NiRhGe (Pnma), random alloy / r2SCAN meta-GGA / energy of formation -0.36 eV per atom
Zn2CdTe3 (Cc) / r²SCAN+rVV10 / energy of formation -0.52 eV per atom
Sr0.75La0.25Rh2Ge2 (I4/mmm), chemically disordered alloy / r2SCAN meta-GGA / energy of formation -0.88 eV per atom
BiMnBaF (P4/nmm) / r²SCAN+rVV10 / energy of formation -1.98 eV per atom
VGaO3 (C2/c), random alloy / r²SCAN+U / energy of formation -2.32 eV per atom
Ag2Ni2AsO6 (C2/m) / r2SCAN meta-GGA / energy of formation -0.96 eV per atom
V0.75Nb0.25 (Im-3m), chemically disordered alloy / r2SCAN meta-GGA / energy of formation 0.05 eV per atom
Ge0.889Sn0.111 (Fd-3m), random alloy / r2SCAN meta-GGA / energy of formation 0.03 eV per atom
YCr0.25P0.75O4 (I41/amd), random alloy / r²SCAN+U / energy of formation -3.24 eV per atom
PtCdGeO5 (C2/c) / r2SCAN meta-GGA / energy of formation -1.24 eV per atom
MoYBa2O6 (P-1) / r²SCAN+U / energy of formation -3.09 eV per atom
Mg0.233Zn0.767SiAs2 (I-42d), random alloy / r2SCAN meta-GGA / energy of formation -0.31 eV per atom